{"formula": "4H-SiC(000-1) slab whose top C atoms each carry one H, after adsorbing 6.1 H per nm²", "case": "reaction 1/2 H2(g) → H(surface), periodic surface cell, 0.98 nm² in area", "xc": "RPBE//r²SCAN+rVV10", "remark": "r2SCAN+rVV10 missed its lab check on metals; a rebuilt layer, which a real surface needn't reach; on the hexagonally stacked one of this polytype's two terraces", "mean reaction energy between zero coverage and this coverage [eV]": 0.18, "incremental reaction energy, averaged from 4.1 per nm² up to this coverage [eV]": -0.29}
{"formula": "AlN(0001) carrying 0.75 F per outermost Al atom, with 6.0 N/nm² each replaced by 3 F", "case": "reaction N(surface) + 3 HF(g) → 3 F(surface) + NH3(g), periodic surface cell, 1.00 nm² in area", "xc": "r²SCAN+rVV10", "remark": "not checked against measurements; a rebuilt layer, which a real surface needn't reach; the polar slab has an unscreened field", "mean reaction energy between zero coverage and this coverage [eV]": -4.50, "incremental reaction energy, averaged from 4.0 per nm² up to this coverage [eV]": -4.07}
{"formula": "silver (100) surface, bare before adsorption, with 6.0 × 10¹⁴ F atoms/cm² adsorbed", "case": "reaction HF(g) → F(surface) + 1/2 H2(g), periodic surface cell, 1.33 nm² in area", "xc": "r²SCAN+rVV10", "remark": "this method missed its lab check", "mean reaction energy between zero coverage and this coverage [eV]": -0.17}
{"formula": "SrO-terminated tetragonal SrTiO3 (001), bare before modification, with 5.0 O/nm² substituted by 2 Cl each", "case": "reaction O(surface) + Cl2(g) → 2 Cl(surface) + 1/2 O2(g), periodic surface cell, 1.21 nm² in area", "xc": "HSE06//r²SCAN+rVV10", "remark": "not checked against measurements; a rebuilt layer, which a real surface needn't reach", "mean reaction energy between zero coverage and this coverage [eV]": -1.77}
{"formula": "initially bare Ru(10-10), after adsorbing 6.5 H per nm²", "case": "reaction H(g) → H(surface), 0.92 nm² cell", "xc": "r²SCAN+rVV10", "remark": "this method missed its lab check; its electronic state is in doubt; r2SCAN+rVV10's magnetism here may be an artefact", "mean reaction energy between zero coverage and this coverage [eV]": -2.98}
{"formula": "Cl-terminated Si0.5Ge0.5(100)-(2×1) (one Cl per dimer atom) after adsorption of 6.5 O atoms/nm²", "case": "reaction 1/2 O2(g) → O(surface), periodic surface cell, 1.23 nm² in area", "xc": "r²SCAN+rVV10", "remark": "this method missed its lab check on metals; a rebuilt layer, which a real surface needn't reach; one random arrangement of the alloy", "incremental reaction energy, averaged from 3.3 per nm² up to this coverage [eV]": -4.39}
{"formula": "initially bare diamond(100), with symmetric dimers (2×1), after adsorbing 4.0 HCl per nm²", "case": "reaction HCl(g) → HCl(surface, split or whole), periodic surface cell, 1.01 nm² in area", "xc": "rev-vdW-DF2//r²SCAN+rVV10", "remark": "r2SCAN+rVV10 missed its lab check on metals; r2SCAN+rVV10's magnetism here may be an artefact", "mean reaction energy between zero coverage and this coverage [eV]": -3.30, "incremental reaction energy, averaged from 1.0 per nm² up to this coverage [eV]": -3.31}
{"formula": "niobium (110) surface, bare before adsorption, with 3.3 × 10¹⁴ O atoms/cm² adsorbed", "case": "reaction H2O(g) → O(surface) + H2(g), periodic surface cell, 0.92 nm² in area", "xc": "rev-vdW-DF2//r²SCAN+rVV10", "remark": "r2SCAN+rVV10 missed its lab check", "mean reaction energy between zero coverage and this coverage [eV]": -2.56}